vdW-DF2 gives LaTa2Ir2 (I4/mmm, No. 139) a volume of 22.8 Å³/atom.
HISS predicts that VNiSi (Imma, No. 74) has a volume of 11.3 Å³/atom.
r²SCAN gives AlB2P2As (I-4m2, No. 119) a volume of 15.1 Å³/atom.
GGA-PBEsol gives InSn (P4/mmm, No. 123) (-2% uniaxial strain along [100]) (remark: doubtful: the k-mesh, or the interpolation on it, may be too coarse) a volume of 25.9 Å³/atom.
rev-vdW-DF2 gives GaPSiS (P3m1) a volume of 21.2 Å³/atom.
SevenNet-0 (machine-learned potential) gives Sc2AgIn (Fm-3m, No. 225) a volume of 21.8 Å³/atom.
r²SCAN gives Hf3ZrCN3 (Pm-3m, No. 221) a volume of 11.9 Å³/atom.
rVV10 gives ZrSeTe (P63mc, No. 186) a volume of 29.3 Å³/atom.
r²SCAN gives BaZnBiBr (R-3m, No. 166) a volume of 34.9 Å³/atom.
HSE06+D3(BJ) gives Ag2ThBr6 (P-31m, No. 162) a volume of 29.4 Å³/atom.
DFT-LDA gives Cu2CdSnSeSTe2 (Cm, No. 8) a volume of 25.2 Å³/atom.
PET-OMAD-S (machine-learned potential) gives ZrNi5 (Cmmm, No. 65) (+1.6% uniaxial strain along [010]) a volume of 11.9 Å³/atom.
r2SCAN+D3(BJ) predicts that PtSnTe3S (P3m1, No. 156) (+1% uniaxial strain along [11-20]) has a volume of 26.2 Å³/atom.
rev-vdW-DF2 gives NbAl (P21/m, No. 11) a volume of 16.8 Å³/atom.
BLYP gives K2CsOI (P4/mmm, No. 123) a volume of 37.5 Å³/atom.
LAK predicts that SrPbAlNbO6 (F-43m, No. 216) has a volume of 12.3 Å³/atom.